At the r²SCAN level, the (150) facet of PZT 20/80 (Cmm2) (Pb5O5-terminated, with ZrTi4O10 beneath, from the bulk band edges) shows an electron affinity of 2.55 eV.

At the r²SCAN level, the (001) facet of La3Co2Ga3 (C2/m) (terminated by half a plane of Ga, with La beneath) shows a tensile surface stress τ averaged over in-plane directions of 1.1 N/m.

At the HSE06 level, the (110) surface of V4Co5Sb5 (I-4) (ending in half a plane of Sb over Co, from the bulk band edges) shows an electron affinity of 3.64 eV.

At the r²SCAN with HSE06 band edges level, the Sn_Ga defect in β-gallia (4i site, fractional coordinates 0.34, 0, 0.19, growth regime where this defect forms most readily) shows a defect formation energy at mid-gap of -0.75 eV.